Ti2VSn (P4/mmm)
functional: DFT-r2SCAN
magnetic moment: 0.00 μB per atom

CoRh6Zn (C2/m)
functional: DFT-r2SCAN
magnetic moment: 0.00 μB per atom

K2U3TaO12 (C2/m)
functional: r2SCAN+U
magnetic moment: 0.00 μB per atom

U2Pd2Sn (P4/mbm)
functional: DFT-r2SCAN
magnetic moment: 0.00 μB per atom

alpha-NaCuPO4
functional: DFT-r2SCAN
magnetic moment: 0.00 μB per atom

Sc6FeAg2 (Amm2)
functional: DFT-r2SCAN
magnetic moment: 0.16 μB per atom

ZrNiRhPt (Pmmm)
functional: DFT-r2SCAN
magnetic moment: 0.15 μB per atom

VNi3Pt4 (I4/mmm)
functional: DFT-r2SCAN
magnetic moment: 0.26 μB per atom

Cs2PaBr5Cl (I4mm)
functional: r2SCAN+rVV10
magnetic moment: 0.11 μB per atom

Fr2Na2IrO4 (C2/m)
functional: DFT-r2SCAN
magnetic moment: 0.00 μB per atom

K2Co2F7 (Ama2)
functional: r2SCAN+U
magnetic moment: 0.00 μB per atom

TlCrGeSe3 (P2_1/m)
functional: r2SCAN+rVV10
magnetic moment: 0.50 μB per atom